Computed values

Crystal  Symmetry  Theory  Mean Bader basin volume V_Bader of Ce [Å3]  Mean Bader basin volume V_Bader of Ni [Å3]  Mean Bader basin volume V_Bader of Zn [Å3]
Ce2 Ni2 Zn1  Immm  DFT (r2SCAN)  20.9  16.9  17.8